Calculated properties

## amorphous Hf₂Si₂O₅N₂ network, reaction Hf-O + NH3 → Hf-NH2 + H-O of one molecule with one Hf-O bond, prior to exposure to the molecule, single site chosen for low TS energy: bond length 2.02 Å, attacked Hf bound to 6 O, leaving O bound to 2 Hf at 104° to the bond
r2SCAN+rVV10 results
remark: a learned potential made the glass
Bader charge of the attacked Hf: 2.64 e
Bader charge of the leaving O: -1.22 e